Simulation summary

NH2NH on EtCp-precovered Rh(211) (1.7 EtCp/nm²), 1.78 nm² cell
functional: r2SCAN+rVV10//rev-vdW-DF2
remark: the same calculation in rev-vdW-DF2 missed its lab check on clean surfaces; the clean surface was searched harder than the layer; the slab's lower magnetic state isn't used; the clean surface's cell may differ in width
adsorption energy penalty vs. the clean surface (positive = weaker binding): 0.31 eV

wurtzite aluminum nitride [P6_3mc, no. 186], zirconium-for-aluminum substitution complexed with a vacancy on the aluminum sublattice, charge +1, spin 3/2, about Cs symmetry, nucleus: Al with 4 N at 1.87 to 1.88 Å, 1.88 Å from the atom with the most spin, mean of 2 alike
functional: PBEsol on HSE06 geometries
remark: the ground state is unsure; the isotropic part lacks core polarization
²⁷Al isotropic hyperfine coupling constant: -8.44 MHz
²⁷Al dipolar hyperfine coupling b (A∥ = a_iso + 2b): 0.34 MHz

polar orthorhombic (Pca21) ZrO2 with N on 1.56% of the anion sites and H on 1.56% of the anion sites, stress-free, Zr32O62NH cell, single domain, axis 1 the long one and 3 along the polarization as counted from fluorite
functional: DFT (LDA)
remark: not checked against measurements
C11: 404 GPa
C22: 392 GPa
C33: 379 GPa
C23: 135 GPa
C13: 130 GPa
C12: 166 GPa

IGZO [P2/m, no. 10], rhodium-for-gallium substitution, Ga and Zn ordered in rows, charge 0, spin 1, about Cs symmetry, nucleus: Ga with 5 O at 1.87 to 2.19 Å, 3.35 Å from the atom with the most spin, mean of 2 alike
functional: r2SCAN on HSE06 geometries
⁶⁹Ga quadrupolar coupling constant CQ: 11.0 MHz
Voronoi spin population of the atom: 0.008 electrons